Q: What does LDA give for SrPdGe3 (space group Fmm2, No. 42)?
A: The density of states within about 0.4 eV of the Fermi level is 0.324 states/eV per atom.

Q: What does LDA give for H2As2ZrO6 (space group P-3m1)?
A: The volume is 13 Å³ per atom.

Task: estimate the r2SCAN result for CdZnSSe (space group R3m).
Answer: lattice constant a 4.046 Å, lattice constant c 20.31 Å, density 4.997 g/cm³, mean distance to the nearest neighbour 2.457 Å, shortest distance from Se to its first shell of neighbours 2.439 Å and longest distance from Se to its first shell of neighbours 2.595 Å

Task: estimate the HSE06 result for TaTi2N3 (space group P63mc, No. 186).
Answer: density of states within about 0.4 eV of the Fermi level 0.285 states/eV per atom